First-principles data

Q: What does DFT-r2SCAN give for GeBi3SbSe7 (P3m1)?
A: The calculated smallest direct gap is 0.421 eV.

Q: What does DFT (LDA) give for In$_{4}$Sb$_{3}$N (P$\bar{4}$3m)?
A: The density of states within about 0.2 eV of the Fermi level is 0.446 states/eV per atom.

Task: estimate the DFT-PBEsol result for alpha-WB (I41/amd) (-1.6% biaxial strain in the (001) plane).
Answer: density of states within about 0.2 eV of the Fermi level 0.298 states/eV per atom, energy relative to the unstrained cell 10.47 meV/atom and mean in-plane stress, positive in tension -10.31 GPa

Task: estimate the DFT-PBEsol result for InGa2As3 (I-4m2) (+0.8% biaxial strain in the (001) plane).
Answer: energy relative to the unstrained cell 0.854 meV/atom and mean in-plane stress, positive in tension 0.750 GPa

Q: What does PBE0@PBE give for zinc tin oxide (ZnSn$_{3}$O$_{4}$) (P4mm)?
A: The calculated band gap is 2.16 eV.

Q: What does WC give for a freestanding sheet of B$_{2}$PN?
A: The ionization potential is 4.88 eV.

Q: What does PET-OMat-S (machine-learned potential) give for zinc-blende indium arsenide (F$\bar{4}$3m) (uniaxial [111] strain of +0.75%)?
A: The energy relative to the unstrained cell is 0.411 meV/atom and the uniaxial stress, positive in tension is 0.613 GPa.

Q: What does DFT-PBEsol give for ordered Mg$_{0.25}$Zn$_{0.75}$S (P3m1) ((0001) biaxial strain, ε = +0.75%)?
A: The energy relative to the unstrained cell is 0.970 meV/atom and the mean in-plane stress, positive in tension is 1.026 GPa.

Task: estimate the DFT-PBEsol result for intermetallic Ag$_{2}$CuSn (P$\bar{6}$m2) (pressurized to 12 GPa).
Answer: volume 15.9 Å³/atom

Q: What does rev-vdW-DF2 give for Ta$_{2}$N$_{2}$PI (Pc)?
A: The density of states within about 0.4 eV of the Fermi level is 0.394 states/eV per atom.

Task: estimate the r2SCAN+D3(BJ) result for cubic ruthenium tetroxide.
Answer: volume 14.5 Å³/atom

Task: estimate the DFT-r2SCAN result for cesium lead tin bromide (Cs$_{2}$PbSnBr$_{6}$) (Fm$\bar{3}$m) (uniaxial [001] strain of +1.6%).
Answer: volume 41.2 Å³/atom